r²SCAN+rVV10 gives CuInS2(110)/BeTe(110) a reversible work per unit area to separate the interface into two free surfaces of 1.30 J/m^2, a shortest interatomic distance across the interface of 2.07 Å and a dipole at the interface of -0.01 eV. r²SCAN+rVV10 with HSE06 band edges predicts that LaS(100)/Zn2SnO4(010) [spinel (110)] (remark: this method failed a lab check: a barrier's change between two metals on one substrate) has a barrier height Φ_Bn of -0.24 eV and a barrier height Φ_Bp of 3.05 eV. r²SCAN+rVV10 with HSE06 band edges gives HgCdTe2(001) [zincblende (100)] covered by RbN3(001) a VBM of the film relative to the substrate of -1.75 eV and a CBM of the film relative to the substrate of 3.38 eV. r2SCAN meta-GGA predicts that the InAs(001)–Mo5Si3 interface has an interface energy of 1.44 J/m^2.